| crystal | space group | method | formation energy from the elements [eV atom⁻¹] |
|---|---|---|---|
| Ti2TaBi | #129 | r2SCAN+rVV10 | -0.04 |
| Ca2Y2HfSi3O13 | #2 | r2SCAN+rVV10 | -3.55 |